Within DFT (r2SCAN), W substituting for Si at the coincidence interface of Si-terminated CoSi2(111) with N-terminated WC-type TaN(0001) (substituting on the most open Si site, one solute atom per 0.86 nm², matched at 7:12 surface cells, rotated by 10.9°, TaN strained by -2.2% and -2.2%) (remark: not checked against measurements; an idealized interface, with no sites tried inside the TaN; a lower structure may exist; the clean interface may be only metastable) is found to have a solute binding energy relative to a substitutional site in bulk CoSi2, negative if bound of 0.28 eV.